{"compound": "hydroxyl-covered α-Al₂O₃(11̄02) bearing 4.1 bridging and 4.1 terminal OH per nm²", "system": "O atom (in C5H7O2; bonded to C, and to Al of the surface; accepting an H bond from O; O-C 1.28 Å, O-surface Al 1.86 Å) of reacted acetylacetone (enol) (split into C5H7O2 (on Al) and H (on O)), coverage = 0.82/nm2", "method": "r2SCAN+rVV10", "remark": "other products may be lower", "hydrogen-bond length from H to its acceptor (accepted from O) [Å]": 2.21, "height above the adsorbate-free surface's top heavy atom [Å]": 0.2}